DFT results

Task: estimate the HSE06+BSE result for SnPbSi₂O₈ in C2/m (lattice parameters set to SnGeSi₂O₈ values).
Answer: refractive index at 589 nm with excitons 2.003